Computed values

Q: What does r²SCAN give for the neutral point defect V_O (site 1 of 5) in Mo2ULi2O10 (P-1, #2) (30-atom host supercell, chemical potentials taken from the elemental phases)?
A: The formation energy is 5.0 eV.

Q: What does r²SCAN give for a neutral Pt vacancy (next to 2 Ge and 10 Pt) in Pt7Ge (Fm-3m) (32-atom cell, Ge-rich)?
A: The formation energy is 0.2 eV.

Q: What does r²SCAN give for the neutral point defect V_Al (next to 11 Al and 1 Ni) in Al8Ni (I4/mmm, #139) (supercell size: 27 atoms, chemical potential limit: Ni-rich) (remark: doubtful)?
A: The formation energy is 0.8 eV.

Task: estimate the SevenNet-0 (machine-learned potential) result for the neutral point defect V_Al (next to 1 As and 3 P) in ordered In0.5Al0.5P0.5As0.5 (Cm, #8) (36-atom host supercell, chemical potentials taken from the elemental phases).
Answer: formation energy 3.0 eV

Q: What does HSE06 give for the neutral point defect V_Y in Sc7Y (Fm-3m, #225) (supercell size: 32 atoms, chemical potential limit: Y-rich) (remark: doubtful: it includes the strain energy of another functional's geometry)?
A: The formation energy is 2.0 eV.

Task: estimate the r²SCAN result for the neutral point defect V_O in AlZrSr2O6 (Fm-3m, #225) (30-atom host supercell, chemical potentials taken from the elemental phases) (remark: doubtful).
Answer: formation energy 0.2 eV

Q: What does PBEsol give for a neutral Pd-on-Al antisite in Pd5Al2 (P-1) (28-atom cell, Al-rich)?
A: The formation energy is 3.0 eV.

Task: estimate the rVV10 result for the neutral point defect V_Mo (next to 6 Te) in ordered W0.5Mo0.5SSe0.5Te0.5 (P3m1, #156) (36-atom host supercell, chemical potentials taken from the elemental phases).
Answer: formation energy 2.0 eV

Q: What does PBEsol give for the neutral point defect V_Ru (next to 6 Ru, 1 Sc and 7 Sn) in Sn2Ru3Sc (P-3m1, #164) (36-atom host supercell, chemical potentials taken from the elemental phases)?
A: The formation energy is 0.8 eV.

Task: estimate the r2SCAN+D3(BJ) result for the neutral point defect Sn_Al in Sn3Al2Ba3 (P2_1/m, #11) (32-atom host supercell, chemical potentials taken from the elemental phases) (remark: doubtful: it includes the strain energy of another functional's geometry).
Answer: formation energy -0.1 eV

Q: What does HSE06 give for a neutral N interstitial in Sr3CaAl8 (P3m1) (36-atom cell, from the pure elements) (remark: doubtful: it includes the strain energy of another functional's geometry)?
A: The formation energy is -0.7 eV.

Task: estimate the r²SCAN result for the neutral point defect V_Ra in Bi2Mn2Ra (I4/mmm, #139) (25-atom host supercell, chemical potentials taken from the elemental phases) (remark: doubtful: it includes the strain energy of another functional's geometry).
Answer: formation energy 3.0 eV

Task: estimate the SCAN+rVV10 result for a neutral Ga vacancy (5-fold site) in La2Pt4Ga3Si (C222) (30-atom cell, from the pure elements) (remark: doubtful: it includes the strain energy of another functional's geometry).
Answer: formation energy 2.6 eV

Q: What does LAK give for the neutral point defect In_Sc (site 2 of 3) in ordered YSc1.5In0.5N3 (Pm, #6) (24-atom host supercell, chemical potentials taken from the elemental phases) (remark: doubtful: it includes the strain energy of another functional's geometry)?
A: The formation energy is 4.3 eV.

Q: What does HSE06 give for the neutral point defect Ag_Al in AlAgAuY (F-43m, #216) (32-atom host supercell, chemical potentials taken from the elemental phases) (remark: doubtful: it includes the strain energy of another functional's geometry)?
A: The formation energy is 0.7 eV.

Q: What does HSE06 give for the neutral point defect V_O (site 4 of 4) in HZn2BO4 (P2_1, #4) (32-atom host supercell, chemical potentials taken from the elemental phases) (remark: doubtful: it includes the strain energy of another functional's geometry)?
A: The formation energy is 5.3 eV.